Simulation summary

- ordered GaInSe0.5Te2.5, free-standing 2D crystal: hybrid DFT (HSE06) (remark: doubtful) ionization potential (IP) 4.72 eV
- HfSn3Se6S2, sheet: DFT (PBE) ionization potential (IP) 5.94 eV
- BiSbSe2Te, free-standing 2D crystal: r2SCAN+D4 ionization potential (IP) 5.73 eV
- ordered Hf0.5Zr0.5Se2, free-standing 2D crystal, under an in-plane biaxial strain of +3%: optB88-vdW ionization potential (IP) 6.11 eV
- In5GaTe4Se2, sheet: hybrid DFT (HSE06) ionization potential (IP) 5.95 eV
- Hf3SnSSe7, free-standing 2D crystal: HSE03 ionization potential (IP) 6.11 eV
- BiSbS3, sheet: SCAN (remark: doubtful) ionization potential (IP) 6.24 eV
- PbS, free-standing 2D crystal: LAK (remark: doubtful) ionization potential (IP) 7.27 eV
- ordered InSe0.5S0.5, free-standing 2D crystal, under an in-plane biaxial strain of +1%: PBE+D4 (remark: doubtful) ionization potential (IP) 6.04 eV
- SnSe, free-standing 2D crystal, under an in-plane biaxial strain of +1.2%: DFT (r2SCAN) ionization potential (IP) 4.87 eV
- ordered W0.5Mo0.5S2, free-standing 2D crystal: PBE0@PBE ionization potential (IP) 6.38 eV
- ordered In0.5Ga0.5S, free-standing 2D crystal: DFT (LDA) (remark: doubtful) ionization potential (IP) 6.74 eV
- Al4TeSe2S, sheet, +1% uniaxial strain in its plane, at right angles to a shortest lattice vector: PBEsol+D3 (remark: doubtful) ionization potential (IP) 5.29 eV
- VSSe, free-standing 2D crystal: MS2 ionization potential (IP) 6.04 eV
- ZrSe2, sheet: AM05 ionization potential (IP) 5.50 eV
- ordered Hf0.5Zr0.5S2, free-standing 2D crystal, under an in-plane biaxial strain of +6%: PBE0@PBE ionization potential (IP) 7.59 eV
- GeSb2Se2Te2, free-standing 2D crystal: DFT (r2SCAN) (remark: doubtful) ionization potential (IP) 4.75 eV
- MoSSe, free-standing 2D crystal: DFT (r2SCAN) (remark: doubtful) ionization potential (IP) 6.22 eV
- In3Al2GaSe6, sheet, +1.5% uniaxial strain along a shortest lattice vector: DFT (LDA) (remark: doubtful) ionization potential (IP) 6.23 eV
- MoTe2, free-standing 2D crystal: DFT (r2SCAN) ionization potential (IP) 5.06 eV
- CdI2, free-standing 2D crystal: DFT (PBEsol) ionization potential (IP) 6.29 eV
- NiO2, sheet, +3% biaxial strain in its plane: hybrid DFT (HSE06) (remark: doubtful: the step to a band edge, which was taken from another method's bands, may not hold here) ionization potential (IP) 9.52 eV
- Bi2Te2S, sheet, +2.4% uniaxial strain along a shortest lattice vector: hybrid DFT (HSE06) ionization potential (IP) 5.98 eV
- SnSb2Te4, sheet: DFT (PBEsol) ionization potential (IP) 4.88 eV